Computed values

Crystal  Space group  System  Functional  Remark  Result
H interstitial in amorphous Ga-Zn-O (Ga:Zn = 5:1)  -  mean over sites, Fermi level at the conduction band minimum, against ½H2  HSE06 (relaxed in HSE06)  a learned potential made the glass; not checked against measurements  formation energy in charge state +1 0.07 eV; formation energy of the defect with charge -1 (non-hydride configurations excluded at charge -1) 0.55 eV
SiH₂N(CH₃)₂* on Si-terminated HfSi(210) (cell axes b < c < a)  -  -  rev-vdW-DF2  this method missed its lab check  E_f (vs. CH₄(g), NH₃(g), SiH₄(g), H₂(g)) -0.17 eV
low-density non-crystalline InGaZnO₄ (mass density 5.24 g/cm³)  -  O atom (bonded to 1 In and 2 Ga; to 1 In, 2 Ga and 1 Zn without the defect; 2.40 Å from the defect) at an O vacancy holding two H (charge +2; as one H on metal and a hydroxyl; the missing O was bonded to 2 In and 2 Zn; nearest metals In at 2.0 Å, In at 2.2 Å, Zn at 2.2 Å, Zn at 2.3 Å and Ga at 3.4 Å)  HSE06 on r2SCAN geometries  such values missed their lab check; a learned potential made the glass; the sign means little, as η is near 1  oxygen-17 quadrupolar coupling C_Q -4.59 MHz
the aqueous equilibrium [Ge(C6H4O2)(OH)2(H2O)] + C6H6O2 ⇌ [Ge(C6H4O2)2(H2O)2] + H2O  -  ligand, in any protonation state: catecholate  LC-ωPBE-D3(BJ)/SMD//B3LYP-D4 with no outer waters  not checked against measurements, and ωB97M-V/SMD's mean absolute error on binding constants is 8.1 log units  logarithmic equilibrium constant log K at 25 °C -1.6
amorphous In-Ga-Zn-O (In:Ga:Zn = 2:1:1)  -  In atom (with a share of the trapped electrons; neighbours O at 2.08, 2.19, 2.29, 2.49 and 2.51 Å; nearest metal Ga at 2.62 Å; 2.97 Å from the defect) at interstitial H (charge -1; as a hydroxyl; nearest metals In at 2.8 Å, In at 2.8 Å, In at 2.9 Å, In at 3.0 Å and In at 3.1 Å)  DFT-r2SCAN  not checked against measurements; a learned potential made the glass; it may ionize in a larger cell; metals trap two of the electrons, and in HSE06 such forms are almost never as stable as charge +1; includes a lasting rearrangement of the glass; without the cell's charged background, about 0.2 eV higher per unit of positive charge; with the core hole its sign may differ  initial-state ΔBE(In 1s) vs. the In mean in the defect-free film -0.01 eV; In 1s binding energy shift in the initial-state approximation, relative to the same atom without the defect 0.14 eV
YAG (yttrium aluminium garnet)  -  zirconium atom occupying an aluminum lattice site, on the 16a site with 6 O neighbours at a mean 1.92 Å  DFT-r2SCAN  -  shortest Zr–O bond length, q = +1 2.07 Å; off-center distance of the Zr dopant, charge state +1 0.00 Å; shortest Zr–O bond length, q = 0 2.09 Å; off-center distance of the Zr dopant, charge state 0 0.00 Å
Ba-doped tetragonal (P42/nmc) HfO₂ with Ba on 3.12% of cation sites and compensating vacancies on 1.56% of O sites  -  clamped to the polar phase's (001) plane at +2% biaxial strain, in its own lowest orientation, one quasi-random Hf31BaO63 cell  r2SCAN+rVV10  this method missed its lab check; the tetragonal cell is distorted, and is tetragonal only on average  total energy relative to the ferroelectric orthorhombic (Pca2_1) film 76.2 meV per formula unit
Si–O bond cleavage in Si(OH)F₂-OSi(OH)₃ (a cluster model of SiO₂) by HF₂⁻ in aqueous solution  -  3 further explicit waters, etchant at 1 mol/L, associative path  ωB97M-V/C-PCM//B3LYP-D4  this method missed its lab check; in ωB97M-V/SMD it lies below a neighboring minimum, so is no barrier from that side  relative Gibbs energy of the third transition state (hydrogen transfer, 25 °C, separated reactants = 0) -0.3 kJ mol⁻¹; TS4 Gibbs energy ΔG referenced to the separate reactants at 25 °C (Si–O bond rupture) -8.2 kJ mol⁻¹
hexagonal lanthanum sesquioxide  P3̄m1  zirconium atom occupying a lanthanum lattice site, net spin 1 μB at charge 0 and 0 μB at charge -1  HISS + one-dimensional multiphonon theory with HSE06 coupling  such values missed their lab check badly, and real capture can be far faster  direct MPE electron capture cross section at 300 K (initial charge 0) 7.4e-15 cm²
single adatom of Ta at a step of type A (square microfacet) on Co(0001)  -  -  transition-state theory on r2SCAN+rVV10 with RPBE's prefactor  this method missed its lab check on barriers; the prefactor is assumed, and may be tenfold off  exchange-mediated step-descent rate per path, 25 °C 1.4e+09 s⁻¹; exchange-mediated step-descent rate per path, 100 °C 5.9e+09 s⁻¹; exchange-mediated step-descent rate per path, 250 °C 3.2e+10 s⁻¹; exchange-mediated step-descent rate per path, 400 °C 8e+10 s⁻¹
gas-phase reaction ZnEt2 + HF → ZnEtF + C2H6  -  -  transition-state theory on PBE0-D3(BJ)  not checked against measurements; the barrier from the reactants' complex may be much higher  base-10 logarithm of the per-molecule reaction rate in s⁻¹ at 200 °C and p(co-reactant) = 100 Pa 0.2; base-10 logarithm of the per-molecule reaction rate in s⁻¹ at 300 °C and p(co-reactant) = 100 Pa 0.7; base-10 logarithm of the per-molecule reaction rate in s⁻¹ at 400 °C and p(co-reactant) = 100 Pa 1.0
RhAl  Pm-3m  free-standing 0.81 nm diameter [111] nanowire, 20 atoms per repeat, as Al10Rh10  DFT-r2SCAN  -  fraction of bulk bonds broken in the ideal cut (bond cutoff 3.09 Å) 31 %; proportion of under-coordinated atoms in the unrelaxed, as-cut geometry 80 %
gas-phase reaction MoO2Br2 + SiH(NH2)3 → MoH(O)2Br + SiBr(NH2)3  -  second reactant: a molecular model of a hydride on nitride; surface modeled: silicon nitride  ωB97X-D3(BJ)  -  ΔS_rxn at 298 K and 1 bar 10.1 J/(mol K); ΔZPE of reaction -2.6 kJ mol⁻¹
β-Si₃N₄(0001) (NH₂: 6.0 nm⁻², NH: 6.0 nm⁻²)  -  band of the scissor of NH2 bonded to Si (2 modes per cell) at the reacting site before the step N-H* + SiMe3Cl → N-SiMe2Cl* + CH4, 1.5 nm² cell  r2SCAN+rVV10  such values missed their lab check in r2SCAN+rVV10  harmonic vibrational frequency (intensity-weighted average) 1528 cm⁻¹; harmonic vibrational frequency upon H-to-D isotopic substitution 1143 cm⁻¹
bare (1̄11) surface of monoclinic HfO₂  -  F atom (bonded to Hf of the surface; F-surface Hf 2.03 Å) of reacted NF3 (split into NO (with O from the slab, with no bond to the surface) and 3 × F (on Hf)), coverage 0.76 per nm²  r2SCAN ΔSCF on r2SCAN+rVV10 geometries  not checked against measurements; other products may be lower  F 1s BE shift (reference: F attached to N in NF₃ vapor) -5.63 eV; initial-state term of ΔE_B(F 1s) relative to F attached to N in NF₃ gas -3.22 eV; core-hole screening part of the F 1s CLS relative to F bonded to N in an isolated NF₃ molecule -2.41 eV
otherwise clean silicon (001)-(2×1) surface  -  reaction CH3* + H* → CH4(g) (recombinative desorption) at neighbouring atoms of two dimers in one row (Si-CH3 and Ge-H), 2.36 nm² cell  transition-state theory on r2SCAN+rVV10  this method missed its lab check on barriers  log10 of the rate coefficient for crossing the barrier, in s⁻¹, at 400 °C -5.8; log10 of the rate coefficient for crossing the barrier, in s⁻¹, at 600 °C -1.5; log10 of the rate coefficient for crossing the barrier, in s⁻¹, at 800 °C 1.3; log10 of the rate coefficient for crossing the barrier, in s⁻¹, at 1000 °C 3.1